At the r²SCAN + SOC level, p-type conduction in Ta2LaSrO3N3 [P1] shows a thermopower at 600 K for a doping level of 1e+18 cm⁻³ of 709 μV/K, a thermopower at 600 K for a doping level of 1e+19 cm⁻³ of 511 μV/K, a thermopower at 600 K for a doping level of 1e+20 cm⁻³ of 313 μV/K and a thermopower at 600 K for a doping level of 1e+21 cm⁻³ of 122 μV/K.
At the r²SCAN + SOC level, conduction electrons in SnMgCu2Se4 [I-42m] (remark: The undoped crystal's own electrons and holes change the coefficient by 10 μV/K or more up to 10¹⁸ per cm³ at 600 K and up to 10¹⁹ at 900 K, and the second set's often at heavier doping and lower temperature too. Those values hang on the gap, and on giving electrons and holes the same relaxation time. r2SCAN usually makes a gap too narrow. HSE06 gives these bands a gap of 0.91 eV) shows a thermopower at 600 K for a doping level of 1e+18 cm⁻³ of -140 μV/K, a thermopower at 600 K for a doping level of 1e+19 cm⁻³ of -123 μV/K and a thermopower at 600 K for a doping level of 1e+20 cm⁻³ of -79 μV/K.
At the r²SCAN + SOC level, p-type conduction in Cu2SrO4 [I41/a] (remark: The undoped crystal's own electrons and holes change the coefficient by 10 μV/K or more up to 10¹⁸ per cm³ at 600 K and up to 10¹⁹ at 900 K, and the second set's often at heavier doping and lower temperature too. Those values, of which some even have their sign reversed, hang on the gap, and on giving electrons and holes the same relaxation time. r2SCAN usually makes a gap too narrow. HSE06 gives these bands a gap of 2.30 eV; The holes are so heavy that they may hop rather than move in bands, which the calculation assumes) shows a thermopower at 600 K for a doping level of 1e+18 cm⁻³ of 826 μV/K, a thermopower at 600 K for a doping level of 1e+19 cm⁻³ of 687 μV/K, a thermopower at 600 K for a doping level of 1e+20 cm⁻³ of 489 μV/K and a thermopower at 600 K for a doping level of 1e+21 cm⁻³ of 290 μV/K.
According to HSE06 + SOC, p-type conduction in zinc-blende GaN [F-43m] has a thermopower at 600 K for a doping level of 1e+18 cm⁻³ of 714 μV/K, a thermopower at 600 K for a doping level of 1e+19 cm⁻³ of 516 μV/K, a thermopower at 600 K for a doping level of 1e+20 cm⁻³ of 320 μV/K and a thermopower at 600 K for a doping level of 1e+21 cm⁻³ of 139 μV/K.